Calculated properties

| compound | space group | system | method | remark | result |
|---|---|---|---|---|---|
| TiSn | #194 | - | r2SCAN | - | net magnetization 0.0 Bohr magnetons per atom |
| Na4Li2GeSbS2 | #139 | - | vdW-DF3-opt2 | - | net magnetization 0.0 Bohr magnetons per atom |
| ScTi2Ru3 | P4/mmm | - | PBEsol | - | D_calc 8.36 g/cc; ΔE vs. competing phases -5 meV per atom; total DOS at the Fermi energy 0.32 per eV per atom |
| Cr2TiO7 | C2 | - | r2SCAN+U | the magnetic order is undecided | maximum local magnetic moment 0.84 Bohr magnetons; μ_0M 0.17 T; magnitude of the spin polarization at the Fermi level 100 %; energy by which FM order is favored over the best competing order 0.0 meV per magnetic atom |
| Sc6Ag5 | #71 | (011) surface | r2SCAN | - | WF 3.2 eV |
| Y6Bi2O6Te | #139 | - | r2SCAN | - | energy width ΔE of the transparent range above the lowest plasmon resonance 0.85 eV; width of the energy window where the principal components of Re ε differ in sign 1.55 eV; C* (CIE L*C*h) 21; L* value 40; CIE a* 7; b* -19 |
| BiAl2S4 | #126 | - | r2SCAN with the gap of HSE06, with independent particles | - | thin-film extinction coefficient (k) at λ = 248 nm 1.81; index of refraction of the film at 248 nm 2.11 |
| Ga3OCl4 | #2 | (1-10) surface | r2SCAN+rVV10 | - | specific surface energy 0.1 J/m² |
| Na4SrBi2 | #227 | - | HSE06+D3 | - | enthalpy of formation -0.6 eV atom⁻¹ |
| LiMgScTeSe2 | #160 | - | HSE06 | - | calculated minimum vertical gap between the valence and conduction bands 2.31 eV |
| LaBiAl2O6 | #146 | - | at 0 K, r2SCAN | - | maximum clamped Pockels coefficient r^S 13.17 pm/V; clamped Pockels figure of merit n³r maximised over direction 148.2 pm/V; maximum clamped EO figure of merit n³r/ε_r (ε_r in the field direction) 3.36 pm/V |
| LiYSi | #194 | (10-12) surface | PBEsol | - | specific surface energy 1.2 J/m² |
| ilmenite-type TlSbO3 | - | wavelength: 355, thickness: 2000, diameter: 80, bias: 5, gap: HSE06, bands: semilocal | a photodiode's simulation (drift-diffusion, with HSE06's gap and AMSET on r2SCAN's bands) | - | PD bandwidth 0.63 GHz; photodiode quantum efficiency (QE) at 355 nm 55 %; bandwidth-efficiency product (BEP) 0.35 GHz; saturation current density J_sat 173.7 A/cm² |
| HoTaC2 | #166 | - | r2SCAN | - | bulk modulus B_0 227 GPa |
| delafossite AgCoO2 | R-3m | temperature: 300 | r2SCAN+U | - | c-axis lattice thermal conductivity at 300 K from the Boltzmann transport equation with r2SCAN+U 42.38 W/(m K) |
| Cu13Mg6Co3RhSb3O26 | #5 | - | Boltzmann equation in r2SCAN+U | - | average phonon linewidth-to-frequency ratio at 300 K from the Boltzmann transport equation with r2SCAN+U 0.99 %; orientation-averaged phonon thermal conductivity at T = 300 K from r²SCAN+U Boltzmann transport calculations 18.51 W/(m K); orientationally averaged lattice contribution to the thermal conductivity for a crystallite size of 50 nm at 300 K (DFT+U, r2SCAN functional) 6.8 W/(m K) |